DFT results

Task: estimate the rev-vdW-DF2 result for Ir(C2H4)Cp adsorbed on Ir(111).
Answer: minimum Ir-Ir bond length between adsorbate and surface 2.42 angstrom, shortest C–Ir bond length between adsorbate and surface 2.11 angstrom, length of the longest Ir-C bond within the adsorbed species 2.15 angstrom and longest intra-adsorbate C-C bond length 1.52 angstrom